Simulation summary

Crystal	System	Method	Result
AlN(10-10) with a single OH on each outermost Al and a single H on each outermost N	recoil ejection of Al(OH) from the surface, COM kick to Al(OH) along the outward normal, E_recoil = 15.55 eV, 3 Al-N bonds to slab, group's Al at depth 2.16 Å from topmost atom, A_cell = 0.93 nm², T = 0 K, one run	r2SCAN molecular dynamics	largest displacement in the slab (as the Al(OH) comes clear) 1.03 Å
bare TiN(100) + 1.4 F/nm²	recoil ejection of TiF from the surface, COM kick to TiF along the outward normal, E_recoil = 8.762 eV, 5 Ti-N bonds to slab, group's Ti at depth 1.83 Å from topmost atom, A_cell = 0.71 nm², T = 0 K, one run	r2SCAN molecular dynamics	largest displacement in the slab (as the TiF comes clear) 0.18 Å
(111)-oriented Si slab with one Si-H bond per top atom, to which 1.7 HF per nm² is then added	recoil ejection of Si(SiH)F2 from the surface, COM kick to Si(SiH)F₂ along the outward normal, E_recoil = 24.88 eV, 3 Si-Si bonds to slab, group's Si at depth 2.98 Å from topmost atom, A_cell = 1.15 nm², T = 0 K, one run	r2SCAN molecular dynamics	largest displacement in the slab (as the SiF2(SiH) comes clear) 0.43 Å